Formula & Symmetry & Functional & Result & experiment \\
\hline
BaZnAsF & P4/nmm, no. 129 & r2SCAN & mass per unit volume 5.75 g cm⁻³; formation energy ΔE$_{cp}$ relative to the most competing phases -25 meV per atom; cohesive energy per atom 3.93 eV per atom & - \\
KCaBiI$_6$ & C2, no. 5 & r2SCAN & mass per unit volume 3.95 g cm⁻³; formation energy ΔE$_{cp}$ relative to the most competing phases 17 meV per atom; cohesive energy per atom 2.63 eV per atom & - \\
BaB4O7 & R32 & r2SCAN & mass per unit volume 3.49 g cm⁻³; formation energy ΔE$_{cp}$ relative to the most competing phases 110 meV per atom; cohesive energy per atom 6.59 eV per atom & BaB4O7 (monoclinic, P21/c): density 3.57 g/cm³ (single crystal) \\
Rb$_2$BeMnO$_4$ & C2, no. 5 & PBE & mass per unit volume 4.19 g cm⁻³; formation energy ΔE$_{cp}$ relative to the most competing phases 106 meV per atom; cohesive energy per atom 4.51 eV per atom & - \\
naldrettite (Pd$_2$Sb) & - & r2SCAN & mass per unit volume 10.53 g cm⁻³; formation energy ΔE$_{cp}$ relative to the most competing phases -2 meV per atom; cohesive energy per atom 4.03 eV per atom; density of states at the Fermi energy 0.24 per eV per atom & density 10.694 g/cm³ (naldrettite, calculated from X-ray cell) \\
alpha-NaFeO2-type SrHfN$_2$ & - & PBE & mass per unit volume 8.44 g cm⁻³; formation energy ΔE$_{cp}$ relative to the most competing phases 25 meV per atom; cohesive energy per atom 5.98 eV per atom & - \\
Mn4B3 & C2/c & PBE & mass per unit volume 6.98 g cm⁻³; formation energy ΔE$_{cp}$ relative to the most competing phases 86 meV per atom; cohesive energy per atom 5.27 eV per atom; density of states at the Fermi energy 0.85 per eV per atom & - \\
AuCd$_2$ & Fm$\bar{3}$m, no. 225 & r2SCAN & mass per unit volume 10.18 g cm⁻³; formation energy ΔE$_{cp}$ relative to the most competing phases 8 meV per atom; cohesive energy per atom 2.04 eV per atom; density of states at the Fermi energy 0.38 per eV per atom & - \\
MnAlF$_5$ & Cmcm, no. 63 & r2SCAN & mass per unit volume 3.49 g cm⁻³; formation energy ΔE$_{cp}$ relative to the most competing phases 15 meV per atom; cohesive energy per atom 5.04 eV per atom & MnAlF5 (Ama2): density 3.52 g/cm³ (pycnometry) \\
CsRbPd & F$\bar{4}$3m, no. 216 & r2SCAN & mass per unit volume 3.84 g cm⁻³; cohesive energy per atom 1.75 eV per atom & - \\
SrMgSi$_2$N$_4$ & P$\bar{6}$2c, no. 190 & r2SCAN & mass per unit volume 3.42 g cm⁻³; cohesive energy per atom 5.30 eV per atom & - \\
CrAsO$_4$ (chromic arsenate) & P2$_1$/c, no. 14 & PBE+U & mass per unit volume 5.32 g cm⁻³ & - \\
ScRe$_3$OsSi$_2$ & P2/m, no. 10 & r2SCAN & mass per unit volume 13.12 g cm⁻³; cohesive energy per atom 6.71 eV per atom; density of states at the Fermi energy 0.433 per eV per atom & - \\
Ag2ScVS4 & #12 & r2SCAN & mass per unit volume 4.29 g cm⁻³; formation energy ΔE$_{cp}$ relative to the most competing phases 31 meV per atom; cohesive energy per atom 4.37 eV per atom & - \\
LaYOs$_4$P$_4$ & Cmmm, no. 65 & r2SCAN & mass per unit volume 10.87 g cm⁻³; cohesive energy per atom 6.24 eV per atom; density of states at the Fermi energy 0.38 per eV per atom & - \\
Hf$_4$TaNb$_3$O$_{18}$ & P1, no. 1 & r2SCAN+rVV10 & mass per unit volume 9.16 g cm⁻³; formation energy ΔE$_{cp}$ relative to the most competing phases -5 meV per atom & - \\
KLaBiScO$_6$ & F$\bar{4}$3m, no. 216 & r2SCAN & mass per unit volume 6.31 g cm⁻³; formation energy ΔE$_{cp}$ relative to the most competing phases 99 meV per atom; cohesive energy per atom 5.28 eV per atom & - \\
KAuSe$_2$ & P2/m, no. 10 & r2SCAN & mass per unit volume 5.47 g cm⁻³; formation energy ΔE$_{cp}$ relative to the most competing phases 49 meV per atom; cohesive energy per atom 2.99 eV per atom & - \\
Rb$_2$BaC$_4$ & P$\bar{3}$m1, no. 164 & r2SCAN & mass per unit volume 3.16 g cm⁻³; formation energy ΔE$_{cp}$ relative to the most competing phases 221 meV per atom; cohesive energy per atom 4.73 eV per atom & - \\
KAsSe$_2$ & Cc, no. 9 & r2SCAN & mass per unit volume 3.53 g cm⁻³; formation energy ΔE$_{cp}$ relative to the most competing phases -20 meV per atom; cohesive energy per atom 2.92 eV per atom & - \\
Rb$_2$HfI$_6$ & P$\bar{3}$m1, no. 164 & r2SCAN+rVV10 & mass per unit volume 4.93 g cm⁻³; formation energy ΔE$_{cp}$ relative to the most competing phases 28 meV per atom; cohesive energy per atom 3.26 eV per atom & - \\
Sr$_2$HgNi$_2$O$_5$ & P$\bar{3}$m1, no. 164 & r2SCAN+U & mass per unit volume 5.97 g cm⁻³; formation energy ΔE$_{cp}$ relative to the most competing phases 337 meV per atom & - \\
LaF3 & P63/mmc & r2SCAN+rVV10 & mass per unit volume 5.99 g cm⁻³; cohesive energy per atom 6.26 eV per atom & LaF3 (P-3c1): density 5.94 g/cm³ (given as specific gravity), cohesive energy 6.13 eV per atom (heats of formation) \\
FeCrO$_3$ & R$\bar{3}$, no. 148 & PBE+U & mass per unit volume 5.04 g cm⁻³ & FeCrO3 (R-3c): density 5 g/cm³ \\